Simulation summary

crystal  system  method  remark  change in the vacuum level difference across the slab relative to the undoped slab (positively polarised face minus negatively polarised face) [eV]
slab model of the orthorhombic Pca21 Hf₀.₅Zr₀.₅O₂ (001) surface (free-standing, 6 cation layers)  polar c axis, alternate Hf and Zr layers, 1 × 2 in-plane cell, OH⁻/H⁺ passivation (2 of each, OH⁻ on the positive face, H⁺ on the negative face), 1 Ba-for-Hf substitution and 1 O vacancy per 53 Å² cell, dopants in the outermost cation plane at the negative face  r2SCAN on r2SCAN+rVV10 geometries  not checked against measurements; sensitive to the arrangement of H  -0.53
slab model of the orthorhombic Pca21 ZrO₂ (001) surface (free-standing, 6 cation layers)  P along [001], 1×2 supercell, 2 each of OH⁻ on the (+) polar surface and H⁺ on the (−) polar surface, Zr-site doping with 1 Zn plus 1 O vacancy per 53 Å² supercell, Zn in cation layer 1 counted from the (+) surface  LDA on r2SCAN+rVV10 geometries  not checked against measurements; the doped film is only metastable; sensitive to the arrangement of H  0.64